DFT results

At the r²SCAN+SOC level, a freestanding sheet of Hf2TaS4Se2 (C2/m) (1-layer) shows a WF of 5.19 eV. According to DFT (r2SCAN), a neutral Li-on-Pt antisite in Li2PtAl (F-43m) (64-atom cell) has a mean outward NN displacement Δr around the defect of 0.102 Å and a maximum displacement of a host atom from its unrelaxed position of 0.197 Å.